First-principles data

## an O vacancy near the interface of Al2O3 on In-terminated InP(001), 0.1 Å into the amorphous Al2O3 from interface 1, the upper cation-terminated (001) face of InP against Al2O3, at a site bonded to 1 Al + 2 In
HSE06 results
remark: one site in one model; one charge is only metastable; includes a wider rearrangement of the stack; a charge may be bound only by the small cell; this method missed its lab check
vertical charge transition level above the InP VBM (charge -1 → 0): 1.34 eV
ionic relaxation energy in charge state 0 after a vertical transition from charge state -1: 0.46 eV
1D configuration coordinate offset ΔQ, charge states 0/-1: 5.4 amu^½ Å